{"formula": "Sc4Hf12N15F", "sg": "Im-3m", "case": "no spin", "xc": "r²SCAN", "density ρ [g/cc]": 11.37, "cohesive energy [eV/atom]": 7.13, "electronic density of states at the Fermi level N(EF) [per eV per atom]": 0.265}
{"formula": "U3Co2Ge7", "sg": "Cmmm", "xc": "r²SCAN", "density ρ [g/cc]": 10.21, "formation energy with respect to competing phases [meV per atom]": -21, "cohesive energy [eV/atom]": 4.81, "electronic density of states at the Fermi level N(EF) [per eV per atom]": 0.40}
{"formula": "Mg2VO3", "sg": "P-3m1", "xc": "r2SCAN, for its lowest face", "surface energy [J/m2]": 1.21, "ionization potential of the surface [eV]": 1.81}
{"formula": "Y4PbS2", "sg": "Cmcm", "case": "(130) surface", "xc": "r²SCAN", "E_surf [J/m2]": 0.77}